Computed values

## InGaZnO4 (amorphous, low density, 5.53 g/cm³), O atom (neighbours In at 2.10 Å (which has 5 O), In at 2.17 Å (5 O), In at 2.26 Å (6 O), In at 2.35 Å (6 O); 2.31 Å from the defect) at an O vacancy (charge +2; the missing O was bonded to 2 In and 2 Ga; nearest metals In at 2.3 Å, Ga at 2.5 Å, In at 2.6 Å, Ga at 3.0 Å and Ga at 3.3 Å), broadened by 1 eV, energy scale aligned to the experimental peak of ZnO
r2SCAN with half a core hole results
remark: not checked against measurements; a learned potential made the glass
peak cross-section of the O K-edge absorption (1st of 2 peaks): 1.16 Mb
peak cross-section of the O K-edge absorption (2nd of 2 peaks): 0.93 Mb